Computed values

o-HfO2 (space group Pca2_1), Sr_Hf defect, charge -1, spin 1/2, about C1 symmetry, nucleus: Hf with 7 O at 2.02 to 2.27 Å, 4.0 Å from the atom with the most spin; DD-PBE0 on HSE06 geometries (remark: this charge is never the stable one; the electron may be partly the host's own; the isotropic part lacks core polarization); isotropic component of the ¹⁷⁷Hf hyperfine tensor: 16.9 MHz; axial part (A∥ − A_iso)/2 of the ¹⁷⁷Hf hyperfine tensor: 4.90 MHz
ordered Hf0.5Zr0.5O2 (space group Pc), C_O–C_O pair, polar orthorhombic phase, Hf and Zr in alternate (001) planes, charge +1, spin 1/2, on the O site with 2 Hf and 2 Zr at a mean 2.19 Å and the O site with 2 Hf and 2 Zr at a mean 2.19 Å, about C1 symmetry, nucleus: Hf with 6 O at 2.03 to 2.26 Å and 1 C at 2.43 Å, 2.43 Å from the atom with the most spin; DD-PBE0 on HSE06 geometries (remark: hardly checked against measurements for such a metal; this charge is never the stable one; the isotropic part lacks core polarization); isotropic component of the ¹⁷⁷Hf hyperfine tensor: -11.8 MHz; axial part (A∥ − A_iso)/2 of the ¹⁷⁷Hf hyperfine tensor: -0.53 MHz